Computed values

Formula; Symmetry; System; Method; Remark; Result
CH2CHCC* → CHCHCC* + H* on the Si/Ti-terminated C54-TiSi2(131) surface (lattice parameters a < b < c); -; -; rev-vdW-DF2; not checked against measurements; ΔE_rxn (species adsorbed separately) 0.20 eV
sublimation 1/2 In2(C5H9O2)2(C4H9)4(s) → InC13H27O2(g) (C5H9O2 has SMILES [O-]CC1CCCO1, C4H9 has SMILES [CH2-]C(C)C); -; molecular crystal, P-1, Z = 1 per primitive cell, hypothetical packing taken from the Al analogue; r²SCAN+rVV10//rev-vdW-DF2; the same calculation in rev-vdW-DF2 missed its lab check on differences between like compounds; "electronic sublimation energy (no vibrational corrections) 174.6 kJ/mol; enthalpy of sublimation at 298 K 169.9 kJ/mol"
Ge segregant at the Ti-terminated Ru(0001)/TiN(111) coincidence interface; -; substitutional at the Ru site under greatest compression, 1.01 nm² per solute, 16:13 supercell matching, rotation 13.9°, in-plane strain in TiN of 0.3% and 0.3%; r2SCAN meta-GGA; "not checked against measurements; an idealized interface, with no sites tried inside the TiN"; E_seg vs. substitutional solute in bulk Ru (E_seg < 0: segregation favored) -0.15 eV
Si-C bond rupture in the SiF3-CH2NH2 model cluster by HF2⁻(aq), representing a pristine or plasma-processed low-k film; -; 1 M etchant, 3 more waters treated explicitly, associative channel; PBE0-D3(BJ)/SMD//B3LYP-D4; "this method missed its lab check; the change with temperature is unreliable"; log10(k_Eyring/s⁻¹) per bond at 80 °C with 1 mol/L etchant -4.5
interstitial C near the SiO2/4H-SiC interfaces on both polar faces (model 3); -; 5.0 Å from the C-face 4H-SiC (000-1) interface (interface 2) into the amorphous SiO2, (1 O + 1 Si) bonded at q = +2, (1 O + 2 Si) bonded at q = -2; HSE06 hybrid DFT; one site in one model; "net spin magnetic moment in charge state +2 0.00 Bohr magnetons; C–O bond length, the shortest bond of the C atom, in charge state +2 1.111 angstrom; IAO charge on the carbon atom (q = +2) 0.31 e"
monolayer ZrSSe on monolayer GaSe, Se-Zr-S from the bottom, in AbbA CaB stacking; -; sites labeled bottom to top, uppercase for anions and lowercase for cations, strained to the same lattice parameter; DFT-LDA; not checked against measurements; "E_VBM − E_vac (top side) -5.768 eV; conduction band minimum relative to the top vacuum level -5.372 eV"
the gas-phase protolysis TaH2F3 + H2 → TaH3F2 + HF; -; -; transition-state theory with Eckart tunneling on ωB97M-V//ωB97X-D3(BJ); this method missed its lab check on rates; "decadic logarithm of the fraction of reactive collisions in the infinite-pressure limit at 100 °C -22.9; decadic logarithm of the fraction of reactive collisions in the infinite-pressure limit at 200 °C -18.8; decadic logarithm of the fraction of reactive collisions in the infinite-pressure limit at 300 °C -16.1; decadic logarithm of the fraction of reactive collisions in the infinite-pressure limit at 400 °C -14.2"
4H-silicon carbide; P63mc; substitutional Be impurity at the Si site neighboring a substitutional P impurity at the Si site, 4H polytype, charge 0, spin 1/2, on the hexagonal site of Si and the quasi-cubic site of Si, about C1 symmetry, nucleus: Be with 3 C at 1.81 to 1.87 Å, part of the defect, 2.28 Å from the atom with the most spin; HSE06 hybrid DFT; -; "isotropic ⁹Be HFCC a_iso 3.05 MHz; dipolar hyperfine coupling constant T of ⁹Be (A∥ = a_iso + 2T) -1.51 MHz; CQ(⁹Be) 1.65 MHz; quadrupole asymmetry parameter 0.21; spin-up minus spin-down electron count in the atom's Voronoi cell 0.058 electrons; site-projected net spin of s character (PAW sphere) -0.002 electrons"
the gas-phase dissociative electron attachment e⁻ + GeMe3(dmp) → GeMe2(dmp) + CH3⁻; -; dmp: 3-dimethylaminopropyl; B2GP-PLYP-D3(BJ)//ωB97X-D3(BJ); not checked against measurements; thermochemical threshold at 0 K 3.38 eV
vacancy-compensated La-doped Pca2₁ HfO2, La on 6.25% of cation sites and vacancies on 1.56% of O sites; -; uniform switching through the tetragonal structure, (001) film, ε_biax = -3%, one quasirandom Hf30La2O63 cell; DFT (PBEsol); "not checked against measurements; the tetragonal structure is distorted"; "barrier height for polarization switching 73.5 meV per formula unit; energy difference between the reversed and initial states at fixed dopant positions 50.8 meV per formula unit; Ps = ΔP/2 along the c axis 56.2 μC cm⁻²"
zinc-blende indium(III) antimonide; F-43m; substitutional vanadium impurity at the In site, each chemical potential set to the energy per atom of the pure element; rev-vdW-DF2 with HSE06 band edges; "an unsure finite-size correction; not checked against measurements"; "defect formation energy E^f for a mid-gap Fermi level 1.38 eV; stable charge state q at midgap EF 0.00 e"
layered hexagonal ZnS alloyed with Cd (4.17% of the cation sublattice), flat layers imposed; -; 0 GPa, Zn46Cd2S48 quasirandom supercell, single configuration; r²SCAN+rVV10; -; "CN_eff(Zn) 3.3; average first-shell bond length of Zn 2.300 angstrom; CN_eff(Cd) 4.2; average first-shell bond length of Cd 2.541 angstrom; CN_eff(S) 3.3; average first-shell bond length of S 2.309 angstrom"